When ordered YIn0.5Ga0.5O3 in P-6m2, No. 187 (+1% uniaxial strain along [11-20]) is calculated with DFT (PBEsol), the mean electron effective mass is 0.37 m_e.
We ran DFT (PBE) on Bi2FeInO6 in R3, No. 146 and found that its mean electron effective mass is 2.22 m_e.
When ordered Mg0.25Cd0.25Hg0.5Se in Pmm2, No. 25 is calculated with DFT (r2SCAN), the mean electron effective mass is 0.07 m_e.
When Sr2OBr2 in Cmmm, No. 65 (on the lattice of Sr2OCl2) is calculated with DFT (r2SCAN), the mean electron effective mass is 0.57 m_e.
We ran r²SCAN+rVV10 on Ga2TeSe in P63mc (remark: doubtful) and found that its mean electron effective mass is 0.14 m_e.
When h-BN in P63/mmc (+3% uniaxial strain along [0001], other dimensions held) is calculated with GLLB-SC, the mean electron effective mass is 0.73 m_e.
When B1 strontium sulphide (+3% uniaxial strain along [001], other dimensions held) is calculated with DFT (r2SCAN) (remark: doubtful), the mean electron effective mass is 0.43 m_e.
When NaLiAs2F12 in R-3m is calculated with DFT (PBEsol), the mean electron effective mass is 1.06 m_e.
When cubic SnTiO3 is calculated with mBJ (remark: doubtful), the mean electron effective mass is 0.83 m_e.
When Ga6AlP2As5 in R3m, No. 160 (+2% uniaxial strain along [0001], other dimensions held) is calculated with DFT (r2SCAN), the mean electron effective mass is 0.08 m_e.
We ran rSCAN on BaCl2 (barium chloride) in Pnma, No. 62 (-2.25% biaxial strain in the (100) plane, other dimensions held) and found that its mean electron effective mass is 0.63 m_e.
We ran DFT (PBEsol) on B4N3P in Cm (+2.4% shear strain between [010] and [100]) and found that its mean electron effective mass is 0.43 m_e.
We ran DFT (PBEsol) on Cs2SnGeBr6 in P4/m (+2.4% biaxial strain in the (100) plane, other dimensions held) and found that its mean electron effective mass is 0.12 m_e.
We ran optB86b-vdW on HfSiO4 (hafnium orthosilicate) in C2, No. 5 (at 4 GPa) and found that its mean electron effective mass is 0.80 m_e.
We ran GFN1-xTB (tight binding) on ordered Sn0.125Si0.875C in R3m, No. 160 (+1% biaxial strain in the (0001) plane) and found that its mean electron effective mass is 0.70 m_e.
We ran DFT (r2SCAN) on YInAl2N4 in C2/m and found that its mean electron effective mass is 0.52 m_e.